[r²SCAN on rescaled PBEsol geometries] Co (P6_3/mmc, hexagonal), (0001) cleavage through a layer of substitutional Zr on Co sites, Γ_Zr = 4.78 nm⁻² (1 per 4 primitive 2D cells), cell charge q = 0, cleaved between atomic planes spaced by 1.98 Å (remark: not checked against measurements): relaxed work of separation (both faces together) = 3.49 J/m²
[r2SCAN] Al (Fm-3m, cubic), (111) cleavage through a layer of substitutional W on Al sites, Γ_W = 3.63 nm⁻² (1 per 4 primitive 2D cells), cell charge q = 0, cleaved between atomic planes spaced by 2.30 Å (remark: not checked against measurements): relaxed work of separation (both faces together) = 2.21 J/m²
[RPBE on rescaled r²SCAN geometries] Cu (Fm-3m), cleavage through a sheet of V on Cu sites in the (111) plane, 4.52 V per nm² or 1 per 4 primitive cells of the plane, neutral cell, cut between atomic planes 2.06 Å apart (remark: not checked against measurements): relaxed work of separation (both faces together) = 2.40 J/m²